Simulation summary

GLLB-SC run on Pb2TeBr2 (R-3m) finished: effective mass of electrons = 0.27 m_e
r2SCAN+rVV10 run on Sn2As2Te5 (P-3m1), +2% biaxial strain in the (0001) plane finished: lowest optical phonon frequency at Γ (imaginary shown as negative) = -60.06 cm^-1